yttrium replacing Hf at the (110) twin boundary in monoclinic HfO₂, defect charge -1, 1 atom per 1.15 nm² of GB plane by DD-PBE0 (remark: not checked against measurements; no finite-size charge correction) -> impurity segregation energy at the most favourable site with respect to a substitutional lattice site in bulk HfO₂ (negative = exothermic) -0.44 eV